Simulation summary

| crystal | symmetry | functional | density [g/cm³] | energy above competing phases [meV/atom] | cohesive energy [eV/atom] | states at Fermi level [per eV per atom] |
|---|---|---|---|---|---|---|
| C1 Co1 Mg1 | P3m1, #156 | r²SCAN | 3.81 | 62 | 4.62 | 0.46 |